Task: estimate the r2SCAN result for an O atom (bonded to 1 In, 1 Ga and 1 Zn; to 2 In, 1 Ga and 1 Zn without the defect; 2.64 Å from the defect) at an O vacancy holding two H (charge 0; as two H on metals; the missing O was bonded to 2 In and 1 Ga; nearest metals In at 1.8 Å, Ga at 2.0 Å, In at 2.9 Å, Zn at 3.1 Å and In at 3.3 Å) in amorphous In-Ga-Zn oxide (In:Ga:Zn = 3:1:1) (remark: not checked against measurements; a learned potential made the glass; includes a lasting rearrangement of the glass; with the core hole its sign may differ).
Answer: ΔEB(O 1s, initial state) with respect to the pristine-film O average 0.21 eV and O 1s binding energy shift in the initial-state approximation, relative to the same atom without the defect -0.30 eV

Q: What does r2SCAN give for an O atom (bonded to 3 In; 2.90 Å from the defect) at an O vacancy holding one H (charge -1; as H on metal; the missing O was bonded to 3 In and 1 Zn; nearest metals In at 1.7 Å, Zn at 1.7 Å, In at 2.1 Å, In at 2.5 Å and Ga at 3.6 Å) in non-crystalline InGaZnO4 (remark: not checked against measurements; a learned potential made the glass; it may ionize in a larger cell; metals trap two of the electrons, and in HSE06 such forms are almost never as stable as charge +1; without the cell's charged background, about 0.2 eV higher per unit of positive charge; with the core hole its sign may differ)?
A: The ΔEB(O 1s, initial state) with respect to the pristine-film O average is -0.67 eV and the O 1s binding energy shift in the initial-state approximation, relative to the same atom without the defect is 0.05 eV.